crystal	space group	functional	reflectance (450 nm) [%]	reflectance (550 nm) [%]	reflectance (633 nm) [%]	reflectance (650 nm) [%]
europium hexaboride	Pm-3m	r2SCAN	31	24	21	20